Calculated properties

PBEsol+DMFT run on Mn3MoS8 [R-3m] finished: calculated E_gap = 0.00 eV
HSEsol run on hexagonal CoMnGe finished: lowest Γ-point phonon frequency excluding acoustic modes (imaginary reported as negative) = -28.77 cm⁻¹